DFT results

| Formula | Space group | Case | Method | Remark | Result |
|---|---|---|---|---|---|
| elementary step Rh(C$_{2}$H$_{5}$)F* → RhF* + C$_{2}$H$_{5}$* on RhAl(110) with mixed Al/Rh termination | - | - | rev-vdW-DF2 | this method missed its lab check; further bonds break past the saddle | forward activation barrier from the adsorbed reactant 0.83 eV |
| Σ35 (513)[11-2] symmetric tilt grain boundary in rock-salt TiC | - | - | LAK + Landauer transport | the same calculation in r2SCAN missed its lab check on pure metals' clean boundaries | RA product 9.72 fΩ m²; mean probability of electron backscattering at the interface 76.1 %; area-normalised Landauer conductance, G/A 0.07824 ×10¹⁵ S/m² |
| amorphous indium gallium zinc oxide with an atomic ratio of In:Ga:Zn = 5:1:3 | - | In atom (bonded to 4 O and 1 H; to 6 O without the defect; 1.84 Å from the defect) at interstitial H (charge -1; as H on metal; nearest metals Zn at 1.7 Å, In at 1.8 Å, Zn at 2.6 Å, Zn at 3.1 Å and Ga at 3.2 Å) | DFT (r2SCAN) | such values missed their lab check, which had only other elements; a learned potential made the glass; usually not the lowest form at this charge | ¹¹⁵In quadrupole coupling C_Q (eQV_zz/h) 108 MHz; electric-field-gradient (EFG) asymmetry η 0.32 |
| low-density amorphous structure of InGaZnO$_{4}$ at 5.53 grams per cubic centimetre | - | O atom (bonded to 2 In and 1 Ga; 3.15 Å from the defect) at interstitial H (charge -1; as H on metal; nearest metals In at 1.9 Å, In at 2.3 Å, Ga at 3.2 Å, In at 3.2 Å and In at 3.3 Å) | LAK on r2SCAN geometries | such values missed their lab check; a learned potential made the glass; usually not the lowest form at this charge | nuclear quadrupole coupling constant C_Q of ¹⁷O 4.42 MHz |
| quartz (SiO$_{2}$) | P3$_{2}$21 | O$_\text{i}$–O$_\text{i}$ complex, charge -1, spin 1/2, about C1 symmetry, nucleus: O with 2 Si at 1.60 to 1.61 Å, 2.63 Å from the atom with the most spin | hybrid DFT (HSE06) | - | spin-up minus spin-down p occupation in the atom's PAW sphere 0.005 electrons |
| amorphous indium gallium zinc oxide with an atomic ratio of In:Ga:Zn = 1:1:2 | - | O atom (bonded to 1 In and 3 Zn at 1.94 to 2.20 Å), defect-free, quenched sample 1 | DFT (r2SCAN) | such values missed their lab check; a learned potential made the glass; the sign means little, as η is near 1 | nuclear quadrupole coupling constant C_Q of ¹⁷O -1.66 MHz; electric-field-gradient (EFG) asymmetry η 0.92 |
| Mn-for-Si substitution at the β-Si$_{3}$N$_{4}$(0001)/Si-terminated CoSi$_{2}$(111) CSL interface | - | one solute atom per 0.49 nm², matched at 4:1 surface cells, rotated by 0°, Si3N4 strained by -1.2% and -1.2% | DFT (r2SCAN) | not checked against measurements; an idealized interface, with no sites tried inside the Si3N4; the fracture surfaces are metastable | free-surface segregation energy (substitutional, bulk CoSi$_{2}$ reference, solute on the CoSi$_{2}$ fracture face, negative = binding) -0.62 eV |
| clean W(110) surface | - | reaction SiH2I2 → SiH2I* + I* at a full inhibitor layer of (dimethylamino)trimethylsilane (bound by SiMe3(NMe2) → SiC5H14N* + ½ H2; 2.0 per nm²), 1.48 nm² cell | rev-vdW-DF2//r2SCAN+rVV10 | not checked against measurements; other bonds change too; the inhibitors move aside, over an unknown barrier | energy of the adsorbed products relative to the separated reactants -3.50 eV |
| cyclo[CH$_{2}$CHCHCHCHCHCHCH](ads) + O(ads) → cyclo[CCHCH$_{2}$CHCHCHCHCH](ads) + OH(ads) on Cu(111) | - | - | optB88-vdW//rev-vdW-DF2 | the same calculation in rev-vdW-DF2 missed its lab check | E$_{TS}$ − E$_{IS}$, with the reactants adsorbed separately as the initial state 1.04 eV |
| aqueous [Ni(C6H5O7)(OH)(H2O)2]²⁻ | - | octahedral, triplet, ligand bound by 1 alcohol OH and 2 carboxyl O, protonated at coordinated alcohol O; ligand, in any protonation state: citrate | B3LYP-D4/C-PCM with no outer waters | - | length of the O–H bond to the most positive H atom 0.971 Å; zero point energy E$_{ZP}$ 468.2 kJ/mol; CN of Ni 6 |
| gas-phase reaction TaF4(OiPr) → TaF4(OH) + propene | - | - | PBE0-D3(BJ) | not checked against measurements | reaction enthalpy ΔH$_{r}$ at T = 298 K 89.2 kJ/mol; ΔS(298 K, 1 bar) for the reaction 162 J/(mol K) |
| amorphous ternary oxide containing indium and gallium in a mole ratio of 1 to 1 | - | Ga atom (neighbours O at 1.81, 1.82 and 1.87 Å; nearest metal Ga at 3.12 Å; 1.87 Å from the defect) at an O vacancy (charge +1; the missing O was bonded to 1 In and 2 Ga; nearest metals Ga at 1.8 Å, Ga at 1.9 Å, In at 2.3 Å, In at 3.5 Å and Ga at 3.6 Å) | LAK on r2SCAN geometries | a learned potential made the glass; this form is never the stable one in HSE06 | l = 0 component of the spin population in the atom's PAW augmentation sphere 0.026 electrons; on-site p spin magnetisation within the PAW radius 0.045 electrons; d contribution to the atomic spin moment inside the PAW sphere 0.013 electrons |
| C$_{2}$H$_{4}$(a) → 2 CH$_{2}$(a) over the N/Ti-terminated TiN(100) facet | - | - | rev-vdW-DF2 | this method missed its lab check | forward activation barrier from the adsorbed reactant 2.72 eV; transition-state energy relative to the gas-phase reactant 2.29 eV |
| aqueous complex formation ([Cd(NH$_{2}$OH)(H$_{2}$O)$_{5}$]^2+ + NH$_{2}$OH = [Cd(NH$_{2}$OH)$_{2}$(H$_{2}$O)$_{5}$]^2+) | - | ligand, in any protonation state: hydroxylamine | ωB97M-V/SMD//B3LYP-D4 with 12 explicit outer waters plus a DLPNO-CCSD(T) correction found without them | the same calculation in ωB97M-V/SMD missed its lab check; the method's mean absolute error on like measurements is 2.3 log units | log10 of the association constant at 25 °C -0.2 |
| Si | Fd-3m | La interstitial at the 90° Shockley partial dislocation, Burgers vector 1/6⟨112⟩, line along ⟨110⟩, glide plane (111), core structure: glide set, with the double-period reconstruction, one defect per 15.4 Å of line | DFT (r2SCAN) | - | shortest bond length of La at the dislocation core in the +1 charge state 2.77 Å; Löwdin charge on La at the dislocation core in charge state +1 0.11 e; distance from the dislocation core center to the most stable site, q = +1 2.0 Å; excess Voronoi volume, in the undecorated dislocation core, of the lowest-energy site for defect charge +1 4.4 % |
| MgNiGe | Pnma | - | RPBE | not checked against measurements | areal ballistic conductance for transport normal to the (001) plane 0.479 ×10¹⁵ S/m²; areal ballistic conductance for transport normal to the (100) plane 0.402 ×10¹⁵ S/m²; areal ballistic conductance for transport normal to the (010) plane 0.632 ×10¹⁵ S/m²; areal ballistic conductance for transport normal to the (110) plane 0.579 ×10¹⁵ S/m²; areal ballistic conductance for transport normal to the (101) plane 0.464 ×10¹⁵ S/m²; areal ballistic conductance for transport normal to the (011) plane 0.614 ×10¹⁵ S/m² |
| SiH$_{2}$SiH$_{2}$(a) → 2 SiH$_{2}$(a) over the Ni/Si-terminated NiSi(111) facet | - | - | RPBE//rev-vdW-DF2 | not checked against measurements | surface reaction energy ΔE, each adsorbate in its own cell -0.18 eV |
| F-transfer step from adsorbed Zn(C$_{2}$H$_{5}$)$_{2}$F to the Ru(0001) surface, Zn(C$_{2}$H$_{5}$)$_{2}$F* → Zn(C$_{2}$H$_{5}$)$_{2}$* + F* | - | - | rev-vdW-DF2 | this method missed its lab check; only an estimate, as no saddle converged; a reactant or product has no intact minimum; further bonds break past the saddle | forward activation barrier from the adsorbed reactant 0.17 eV |
| a free-standing (112) film of 6 cation layers cut from tetragonal (P42/nmc) Hf0.5Zr0.5O2 | - | indexed on a 3.6 × 3.6 × 5.2 Å cell, Hf and Zr in alternate planes, bare | one-shot HSE06 on r2SCAN+rVV10 orbitals and geometries | not checked against measurements | E$_{rel}$ of the parent crystal (reference: bulk monoclinic P21/c) 125.9 meV per cation |
| amorphous Ga-Zn oxide (Ga:Zn = 1:2) | - | O atom (neighbours Ga at 1.83 Å (which has 4 O), Ga at 1.83 Å (4 O), Ga at 2.08 Å (5 O)), defect-free, quenched sample 1 | r2SCAN ΔSCF | not checked against measurements; a learned potential made the glass | ΔBE(O 1s) relative to the O mean in the defect-free film 0.23 eV |
| zinc-blende AlAs | F-43m | H$_\text{i}$, in its lowest form at each charge | hybrid DFT (HSE06) | not checked against measurements | change in defect formation energy at -1.5% volumetric strain under hydrostatic deformation, charge state +1, Fermi level at the VBM 76 meV; change in defect formation energy at +1.5% volumetric strain under hydrostatic deformation, charge state +1, Fermi level at the VBM -75 meV; formation energy relative to the unstrained crystal at +2% biaxial strain in the (001) plane, most stable orientation, defect charge +1, Fermi energy at the valence band edge 12 meV; strain-induced shift in formation energy for the lowest-energy defect orientation, uniaxial stress along [110], -1% strain, q = +1, E$_{F}$ = E$_{VBM}$ 76 meV; strain-induced shift in formation energy for the lowest-energy defect orientation, uniaxial stress along [110], +1% strain, q = +1, E$_{F}$ = E$_{VBM}$ -9 meV |
| Mo_Zr defect 1.1 Å beneath the Si-terminated (021) surface of ZrSi$_{2}$ | - | axes c < a < b | RPBE on rescaled rev-vdW-DF2 geometries | the same calculation in rev-vdW-DF2 missed its lab check on pure metals | substitutional formation energy E$_{form}$ (Mo supplied by solid molybdenum, Zr removed to solid zirconium) 1.21 eV; impurity segregation energy, E(this site) − E(same site type 4.6 Å deep) -0.55 eV |
| reaction CoClBr(g) → CoBr(g) + Cl(g) | - | - | B2GP-PLYP-D3(BJ)//ωB97X-D3(BJ) | not checked against measurements; spin-contaminated; an electronic state is unsure | bond dissociation energy at 0 K 4.60 eV |
| amorphous ternary oxide containing indium and zinc in a mole ratio of 1 to 3 | - | Zn atom (neighbours O at 1.96, 1.99 and 2.05 Å; H at 1.65 Å; nearest metal Zn at 3.02 Å; 1.65 Å from the defect) at an O vacancy holding one H (charge 0; as H on metal; the missing O was bonded to 2 In and 2 Zn; nearest metals Zn at 2.0 Å, In at 2.1 Å, In at 2.4 Å, Zn at 3.0 Å and Zn at 3.1 Å) | HSE06 on r2SCAN geometries | not checked against measurements; a learned potential made the glass; the isotropic part lacks core polarization; this form is never the stable one in HSE06 | isotropic HFCC of ⁶⁷Zn 52.0 MHz; smallest-magnitude principal component of the zinc-67 hyperfine interaction 48.4 MHz; ⁶⁷Zn hyperfine principal value (intermediate in magnitude) 49.2 MHz; ⁶⁷Zn hyperfine coupling A$_{zz}$ (largest-magnitude principal value) 58.3 MHz |